Mo2SeTe3, 2D sheet by PBEsol (remark: doubtful) -> electron affinity χ 3.92 eV
ScGeSbTe4, 2D sheet by PBEsol (remark: doubtful) -> electron affinity χ 4.43 eV
WMoS4, 2D sheet, under an in-plane biaxial strain of -1.5% by r2SCAN -> electron affinity χ 4.04 eV
LiBr, 2D sheet, under an in-plane biaxial strain of +0.8% by HSE06@PBE -> electron affinity χ 1.70 eV